barium cobalt iron arsenide BaCoFeAs2 (space group I-4m2), (001) in-plane biaxial strain of -2% / PBE / density of states N(E) averaged over approximately E_F ± 0.2 eV 0.574 states/eV per atom / elastic strain energy 7.882 meV per atom / ⟨σ_∥⟩ (tension positive) -3.064 GPa